Calculated properties

strained cells' stresses (r2SCAN) predicts that Zn2Si2SbAs3 in C2 has a longitudinal elastic modulus (AMSET input) of 130 GPa.

r2SCAN meta-GGA predicts that the (100) surface of YAlS3 in Pnma has an E_surf of 0.70 J/m².